Simulation summary

With HSE06 ΔSCF on r2SCAN+rVV10 geometries, we obtain for a surface Zr atom (bonded to 6 O, and to C of the adsorbate; 1.2 Å below the adsorbate-free surface's top heavy atom) beside intact adsorbed 1,3-dimethylimidazol-2-ylidene on hydroxylated monoclinic ZrO2(-111), with 4.5 bridging OH per nm² (coverage 0.75 per nm²) (remark: its lab check passed, but had no case like this; a bond of the surface opens; less sure for a transition metal in a compound) a core-level Zr 3d5/2 binding-energy shift (relative to the substrate's own line) of 0.13 eV.

Calculations on a single arsenic vacancy near the interface of fully strained Al0.25Ga0.75As on (001)-oriented GaAs (0.7 Å into the GaAs from interface 1, at a site bonded to 4 Ga) with HSE06 (remark: one site in one model; a metastable level; this method missed its lab check) yield a vertical level above valence band of GaAs (charge +1 to 0) of 1.17 eV, a relaxation energy after the vertical transition (charge +1 to 0) of 0.43 eV, a vertical level above valence band of GaAs (charge 0 to +1) of 0.36 eV, a relaxation energy after the vertical transition (charge 0 to +1) of 0.38 eV and a mass-weighted displacement ΔQ between the charge states (+1/0) of 6.3 amu^½ Å.

With r2SCAN+rVV10, we obtain for the band of the rock of NH2 bonded to two Mo (mixed with the twist of NH2 bonded to two Mo; the higher in wavenumber of 2 such; one mode per cell) at the reacting site after the step NH3 → NH2* + H* (NH3 dissociates at a bond to H) on Mo(110)-(2×1)-O with O in threefold hollows at half-monolayer coverage (1.1 nm² cell) (remark: not checked against measurements; the product may have lower forms) an infrared intensity (per cell, field normal to the surface) of 0.0 km/mol.

Calculations on a Zn atom (bonded to 4 O; 3.95 Å from the defect) at an O vacancy with one H 2.8 Å away (charge -1; as H on metal; the missing O was bonded to 3 Ga; the metals nearest to the vacant site are Ga at 1.5 Å, Ga at 1.6 Å, Ga at 2.5 Å, Zn at 3.3 Å and Zn at 3.7 Å) in non-crystalline Ga-Zn oxide of metal composition Ga:Zn = 1:2 with r²SCAN (remark: not checked against measurements; a learned potential made the glass; metals trap two of the electrons, and in HSE06 such forms are almost never as stable as charge +1; without the cell's charged background, about 0.2 eV higher per unit of positive charge; with the core hole its sign may differ) yield an initial-state Zn 1s binding-energy shift (relative to its element's mean in the defect-free film) of 0.38 eV and an initial-state Zn 1s binding-energy shift (relative to the same atom without the defect) of -0.16 eV.